Calculated properties

r2SCAN run on Mg-Mn-Pt-Al compound MgMnPt₄Al₂ [No. 166] finished: g(EF) = 0.40 per eV per atom
r2SCAN run on Y3PdO [Cmcm] finished: modulus of rigidity (G) = 33.9 GPa, tensile modulus = 90.4 GPa, Poisson's ratio (μ) = 0.33, crystallographic density Dx = 6.22 g/cc, K = 89.5 GPa, universal elastic anisotropy index = 1.0
r2SCAN run on Nd₃SbO₇ [No. 63] finished: Vzz at the Sb nucleus = 14.3 ×10²¹ V/m², (Vxx − Vyy)/Vzz at the Sb site = 0.29, magnitude of the Sb quadrupole coupling constant = 188 MHz, highest Sb NQR frequency = 55.6 MHz
r2SCAN run on Ni-Cu-Ga compound Ni₅CuGa₃ [No. 193] finished: shortest Ni–Ga distance = 2.31 angstrom, shortest Cu–Cu bond length = 2.48 angstrom, shortest Ni–Ni bond length = 2.48 angstrom
r2SCAN run on La-Sn compound La₂Sn [No. 62] finished: magnetic moment = 0.0 μ_B/atom
r2SCAN run on Pt-Cu-Au compound PtCu₂Au₅ [No. 55] finished: 5d orbital population per Pt atom (occupied states) = 9.2, occupied Pt 5d band center relative to the Fermi level = -2.65 eV, 3d orbital population per Cu atom (occupied states) = 9.8, occupied Cu 3d band center relative to the Fermi level = -2.12 eV, 5d orbital population per Au atom (occupied states) = 9.7, occupied Au 5d band center relative to the Fermi level = -4.50 eV
r²SCAN+rVV10 run on rubidium thallium protactinium selenide Rb₂TlPa₃Se₈ [No. 8] finished: mean atoms-in-molecules (AIM) basin volume for Rb = 29.3 Å^3, mean atoms-in-molecules (AIM) basin volume for Tl = 37.1 Å^3, mean atoms-in-molecules (AIM) basin volume for Pa = 21.1 Å^3, mean atoms-in-molecules (AIM) basin volume for Se = 39.2 Å^3
r2SCAN run on Ca-Pt-Al compound Ca₂Pt₂Al₃ [No. 12] finished: elastic modulus c11 = 103 GPa, elastic modulus c12 = 44.6 GPa, elastic modulus c13 = 37.7 GPa, elastic modulus c22 = 174 GPa, elastic modulus c23 = 75.1 GPa, elastic modulus c33 = 181 GPa
r2SCAN run on Fe-Pd compound FePd [No. 51] finished: elastic modulus c44 = 28.4 GPa, elastic modulus c55 = 27.4 GPa, elastic modulus c66 = 46.7 GPa
r²SCAN+rVV10 shifted to the HSE06 gap run on barium magnesium zirconium selenide Ba₂MgZrSe₅ [No. 36] finished: refractive index extrapolated to infinite wavelength = 2.56, electronic dielectric constant = 6.57, RI at 589 nm = 2.87, optical anisotropy Δn in the long-wavelength limit = 0.174, optical birefringence at 589 nm = 0.251, energy at which direct absorption first reaches 1 per micrometre = 1.89 eV
r2SCAN run on MgCaOS [No. 29] finished: mean Bader effective charge QB of Ca = 1.54 e, mean Bader effective charge QB of Mg = 1.72 e, mean Bader effective charge QB of O = -1.69 e, mean Bader effective charge QB of S = -1.56 e
r²SCAN+rVV10 shifted to the HSE06 gap run on C₂₄H₁₆Cl₄Hg₂N₆ [No. 2] finished: energy at which direct absorption first reaches 1 per micrometre = 3.13 eV, calculated absorption edge offset above Eg = 0.02 eV, energy at which direct absorption first reaches 10 per micrometre = 3.23 eV, linear absorption coefficient (direct transitions, 589 nm) = 0.00 per μm, ideal PCE at 0.5 μm absorber thickness (direct transitions only) = 3.2 %
r2SCAN run on Cr-Mn-Fe compound CrMnFe [No. 107] finished: bare conduction-electron plasma energy Ep = 3.94 eV, unscreened plasma energy (minimum over polarisation directions) = 2.49 eV, lowest plasmon frequency = 15.96 eV, absorptance averaged over the solar spectrum in the opaque limit = 44 %, fraction of daylight transmitted by a 10-nm-thick film = 19 %, hyperbolic bandwidth = 0.00 eV
r2SCAN run on RbMgCl₃·6H₂O [No. 15] finished: volume = 13 Å3/atom
r²SCAN+rVV10 run on C₁₂H₁₃ClO [No. 9] finished: energy separation ΔE to the next valence band = 0.00 eV
r²SCAN+U run on Co₃PaB₄O₁₂ [No. 5] finished: magnetic moment = 0.0 μ_B/atom
r²SCAN+U+rVV10 shifted to the HSE06 gap run on Mn₂Rb₃GeBr₉ [No. 164] finished: ordinary index no at 589 nm (E ⊥ c) = 2.09, nc(589 nm) = 2.08
r2SCAN run on tantalum palladium nitride Ta₃PdN [No. 63] (remark: metallic, and in good metals electrons carry most of the heat) finished: K/μ = 3.21, longitudinal elastic wave velocity (vl) = 4.90 km/s, shear sound velocity = 2.30 km/s, average sound speed v_avg = 2.59 km/s, Debye temperature θD = 315 K, κL,min = 0.88 W/(m·K)
r²SCAN + spin-orbit coupling run on PdP₄F₁₂ [No. 217] finished: spin splitting ΔEVB = 0.00 meV, SOC-induced conduction-band spin splitting = 0.00 meV
r2SCAN run on Sc-Ru-Pd-Sn compound ScRuPdSn [No. 216] finished: spectral reflectance R(λ) at 450 nm = 44 %, spectral reflectance R(λ) at 550 nm = 44 %, spectral reflectance R(λ) at 633 nm = 44 %, spectral reflectance R(λ) at 650 nm = 45 %
HSE06 run on CH₆LiN₅O₅ [No. 14] finished: calculated bandgap energy = 4.7 eV
r2SCAN run on Ti-Al compound Ti₈Al₃ [No. 12] finished: Ti 3d partial density of states at the Fermi level per eV per Ti atom = 0.76, Al 3p partial density of states at the Fermi level per eV per Al atom = 0.25
r²SCAN+rVV10 run on Ge4Te3Se [R3m] finished: tellurium 5p band centre (filled states only, valence band top at zero) = -3.27 eV, 4p orbital population per Se atom (occupied states) = 4.3, selenium 4p band centre (filled states only, valence band top at zero) = -3.72 eV
r2SCAN run on cesium lanthanum yttrium oxide Cs₄La₃YO₈ [No. 166] finished: shortest Y–O distance = 2.36 angstrom, shortest La–O distance = 2.44 angstrom, shortest Cs–O distance = 3.10 angstrom